Calculated properties

At the r2SCAN+rVV10 level, the reaction C2H3O2* + H2O → AcOH + OH* at a full inhibitor layer of acetic acid (bound by AcOH + OH* → C2H3O2* + H2O; 3.9 per nm²) on amorphous Ta2O5 with 4.7 OH/nm² (cell footprint 1.27 nm²) (remark: this method missed its lab check on layers' densities and losses; one patch of a glass that a learned potential made; the reference surface relaxed to a lower form; the slab has a lower form) shows a TS energy relative to separated reactants of -0.85 eV, a ΔE_rxn (separated reactants → adsorbed products) of -0.85 eV, an overall reaction energy, separated reactants to separated products of 0.61 eV and a byproduct desorption energy, E_des of 1.47 eV. At the r2SCAN level, an O atom (bonded to 1 Ga and 2 Zn; 3.58 Å from the defect) at an O vacancy holding two H (charge +2; as one H on metal and a hydroxyl; the missing O was bonded to 2 In and 1 Ga; nearest metals Ga at 1.9 Å, In at 2.1 Å, In at 2.2 Å, Ga at 3.2 Å and Ga at 3.2 Å) in amorphous In-Ga-Zn-O (In:Ga:Zn = 1:3:2) (remark: such values missed their lab check; a learned potential made the glass) shows a ¹⁷O C_Q of 5.29 MHz and an asymmetry parameter η of the electric field gradient tensor of 0.02. According to CCSD(T)//PBE0-D3(BJ), the gas-phase reaction GaCl2(OtBu) → GaCl(OtBu) + Cl (remark: not checked against measurements) has a bond dissociation enthalpy at 298 K of 410.7 kJ/mol. According to ωB97M-V//PBE0-D3(BJ), gaseous Sn(dmae)2 (dmae: 2-dimethylaminoethoxo) has a multiplicity of the most stable spin state of 1. According to r2SCAN, an O vacancy (charge +1; the missing O was bonded to 2 Ga and 1 Zn; nearest metals Ga at 1.4 Å, Ga at 1.7 Å, Zn at 2.6 Å, Zn at 3.1 Å and Zn at 3.2 Å) in gallium zinc oxide (amorphous, 1 Ga per 5 Zn) (remark: not checked against measurements; a learned potential made the glass; the structure isn't a minimum in HSE06; this form is never the stable one in HSE06) has a standard deviation of the full EPR spectrum due to In, Ga and H hyperfine splittings of 39.4 mT, an rms EPR linewidth ΔB_rms (whole pattern, In, Ga and H hyperfine structure, top-contributing nucleus left out) of 24.9 mT and a spin delocalization (participation ratio, fraction of the ~150-atom cell) of 0.062. According to HSE06 on r2SCAN geometries, the γ-line for a rigid shift of 1/3[-12-10] on the (10-10) plane of hexagonal CdSe (P6_3mc, No. 186) (slip between atomic layers separated by 2.51 Å) (remark: not checked against measurements) has an unstable stacking fault energy γ_usf with relaxation only normal to the slip plane of 540 mJ/m². According to r2SCAN+rVV10, La-doped tetragonal (P42/nmc) Hf0.5Zr0.5O2 with La on 6.25% of cation sites and compensating vacancies on 1.56% of O sites (epitaxially strained to the (001) plane of the polar phase at -2% biaxial strain, in its own lowest-energy orientation, single Hf15Zr15La2O63 SQS) has a mean Z* of La of 4.30 e, a mean Z* of Hf of 5.29 e, a mean Z* of Zr of 5.41 e and a mean Z* of O of -2.68 e. At the r2SCAN+rVV10 level, H2S adsorbed on bare 4H-SiC(11-20) (intact molecule, surface coverage 0.93 nm^-2) (remark: at best metastable, as a reacted form is lower in r2SCAN+rVV10) shows a Q_Bader(adsorbate), net of 0.00 e and a shift in the local vacuum level above the surface upon adsorption of -0.84 eV. According to r2SCAN+rVV10, Ti/1H-WSe2 monolayer with one upper-face Se monovacancy (one Ti atom, no substrate) (remark: not checked against measurements; from below, a trap on the path costs more to leave) has a penetration barrier from above, relative to the landing site of 3.71 eV and a ΔE‡ for upward passage through the sheet, relative to the landing site on the lower face of 0.78 eV. According to transition-state theory on optB88-vdW//r2SCAN+rVV10, the reaction [C5H7O2]* + HfCp(NMe2)3 → NMe2* + [C5H7O2]Hf(C5H5)(NMe2)2* (HfCp(NMe2)3 = (cyclopentadienyl)tris(dimethylamido)hafnium) at a full inhibitor layer of acetylacetone (enol) (bound by Hacac + OH* → C5H7O2* + H2O; 3.3 per nm²), less one molecule per cell, on amorphous HfO2 with 6.7 OH per nm² (1.19 nm² cell, gas at 10 Pa) (remark: not checked against measurements; a higher saddle may lie on the way; from a constrained structure, not a true saddle; one patch of a glass that a learned potential made; with estimated vibrations) has a decadic logarithm of the rate coefficient in s⁻¹ for reaction out of the adsorbed state at 250 °C of -14.5. At the PBEsol on r2SCAN geometries level, an additional Cu atom in organosilicate glass (SiCOH) with a 25% fraction of CH2 bridging groups (charge state q = +2, electron chemical potential at midgap, average over the cells' most stable sites) (remark: not checked against measurements; the glass is a bond-switching model; an electronic state is unsure) shows a solution energy relative to bulk Cu of 6.02 eV and an E_sol vs. isolated Cu atom of 1.94 eV. At the RPBE//rev-vdW-DF2 level, the reaction SiCH3* → CH3* + Si* on Si-terminated tetragonal WSi2(112) (remark: not checked against measurements) shows a reaction energy at infinite separation of the adsorbed species of -0.43 eV.